Calculated properties

compound	space group	system	functional	calculated band gap [eV]
K2Hf2O5	Pnna	-1.5% biaxial strain in the (001) plane	PBEsol	4.5